DFT results

We ran r²SCAN + spin-orbit coupling on Rb2KSbSe4 (I-42m) and found that its energy separation between the VBM and the split-off band is 0.20 eV, its spin-orbit-induced spin splitting in the valence band is 0.00 meV, its valence-band spin-splitting coefficient α is 0.07 eV Å and its conduction-electron spin splitting is 0.00 meV.
When cubic Au<sub>3</sub>NbTe<sub>4</sub> (P-43m, No. 215) is calculated with r²SCAN + spin-orbit coupling, the energy separation between the VBM and the split-off band is 0.25 eV, the spin-orbit-induced spin splitting in the valence band is 2 meV and the conduction-electron spin splitting is 0.00 meV.
When vacancy-ordered double perovskite Rb2PdBr6 (Fm-3m) is calculated with r²SCAN + spin-orbit coupling, the energy separation between the VBM and the split-off band is 0.28 eV, the spin-orbit-induced spin splitting in the valence band is 0.00 meV, the valence-band spin-splitting coefficient α is 0.00 eV Å, the conduction-electron spin splitting is 0.00 meV and the linear spin-splitting coefficient of the conduction band is 0.00 eV Å.
When Li2HfSe3 (C2/m) is calculated with r²SCAN + spin-orbit coupling, the energy separation between the VBM and the split-off band is 0.49 eV, the spin-orbit-induced spin splitting in the valence band is 0.00 meV, the valence-band spin-splitting coefficient α is 0.00 eV Å, the conduction-electron spin splitting is 0.00 meV and the linear spin-splitting coefficient of the conduction band is 0.00 eV Å.
When KNaPtF6 (P312, no. 149) is calculated with r²SCAN + spin-orbit coupling, the energy separation between the VBM and the split-off band is 0.69 eV, the spin-orbit-induced spin splitting in the valence band is 6 meV and the conduction-electron spin splitting is 29 meV.
We ran r²SCAN + spin-orbit coupling on defect chalcopyrite Al<sub>2</sub>Te<sub>4</sub>Zn and found that its energy separation between the VBM and the split-off band is 0.81 eV, its spin-orbit-induced spin splitting in the valence band is 0.00 meV, its conduction-electron spin splitting is 4 meV and its linear spin-splitting coefficient of the conduction band is 0.19 eV Å.
When tetragonal La<sub>4</sub>N<sub>5</sub>Y (I4, No. 79) is calculated with r²SCAN + spin-orbit coupling, the energy separation between the VBM and the split-off band is 0.30 eV, the spin-orbit-induced spin splitting in the valence band is 0.00 meV, the valence-band spin-splitting coefficient α is 0.15 eV Å and the conduction-electron spin splitting is 0.00 meV.
We ran r²SCAN + spin-orbit coupling on full-Heusler GeRu<sub>2</sub>Ti and found that its energy separation between the VBM and the split-off band is 0.044 eV, its spin-orbit-induced spin splitting in the valence band is 0.00 meV, its valence-band spin-splitting coefficient α is 0.00 eV Å, its conduction-electron spin splitting is 0.00 meV and its linear spin-splitting coefficient of the conduction band is 0.00 eV Å.